Calculated properties

Q: What does r2SCAN give for La2Pd3AuSb4 in C222, #21?
A: The length of lattice vector c is 10.46 Å.

Q: What does rev-vdW-DF2 give for a v_Pd (q = 0) center in Pd3Te8 in R-3, #148 (supercell size: 33 atoms)?
A: The near-Fermi-level density of states (DOS, window half-width ≈ 0.4 eV) is 0.517 states/eV per atom.

Task: estimate the r2SCAN result for a Se_As center in Sr3As2 (strontium arsenide) in C2/m, #12 (1 in every 14 substituted) (remark: doubtful).
Answer: total magnetic moment per cell 0.242 μB and highest spin moment of any atom 0.006 μB

Task: estimate the r2SCAN+D4+SOC result for a Te_Se center in Cd2OSe in Pnma, #62 (25% Te doping).
Answer: theoretical energy of the lowest unoccupied state relative to the highest occupied state 0.000 eV

Q: What does r2SCAN+rVV10 give for ScGa2AlO6 in C2/c, #15?
A: The formation energy is -2.9 eV atom⁻¹.

Task: estimate the r2SCAN result for Na2SrCoO4(100) surface in I-4, #82 (5.7 Å thick film).
Answer: magnetization M 0.4 Bohr magnetons per atom

Q: What does PET-OMat-S (machine-learned potential) give for Au substituting for Zn in Cu3Zn in P63/mmc (1 in 6)?
A: The ΔE_sub is 0.2 eV.

Task: estimate the r2SCAN+D3(BJ)-ATM result for Zr3In in P63/mmc (remark: doubtful: the average over energy may be far from the value at the Fermi level itself, and can even change the other way).
Answer: near-Fermi-level density of states (DOS, window half-width ≈ 0.4 eV) 0.866 states/eV per atom

Q: What does r2SCAN give for CoPdNi3(11-20) surface in R3m, #160 (3.8 Å thick film)?
A: The average nearest-neighbor distance ⟨dNN⟩ is 2.365 Å, the film thickness (nucleus to nucleus) is 2.808 Å and the shortest nearest-neighbor distance is 2.172 Å.

Task: estimate the PBEsol result for a Zn_Ni center in CoNi2Sn4 in R-3m, #166 (1 in every 8 substituted).
Answer: ΔE_sub 0.7 eV

Task: estimate the r2SCAN result for InSn3 in P6_3/mmc, #194.
Answer: volume per atom 27 A^3/atom

Q: What does PBEsol give for RhCo2Ni2Al5(110) surface in P4/mmm, #123 (8.1 Å thick film)?
A: The workfunction is 4.9 eV.